First-principles data

PBE gives AlTaO4 (space group Pnc2) an E_form of -2.87 eV per atom. r2SCAN gives monoclinic HfLuNbO6 (space group Cm, no. 8) an E_form of -3.45 eV per atom. r2SCAN+U predicts that monoclinic CrGaO3 (space group P21/m, no. 11) has an E_form of -2.26 eV per atom. r2SCAN gives orthorhombic S3Sr2Zn (space group Pnma, no. 62) an E_form of -1.93 eV per atom. r2SCAN gives monoclinic CoGeNaO4 (space group P2/c, no. 13) an E_form of -1.74 eV per atom. r2SCAN predicts that CaCu5-type Cu5Sr (space group P6/mmm, no. 191) has an E_form of -0.05 eV per atom. r2SCAN gives rhombohedral P2ScZr (space group R-3m, no. 166) an E_form of -1.63 eV per atom. r2SCAN gives monoclinic CuO4S (space group P21/m, no. 11) an E_form of -1.21 eV per atom. Experiment gives CuO4S (chalcocyanite, Pnma) a formation enthalpy of -1.333 eV/atom (298.15 K).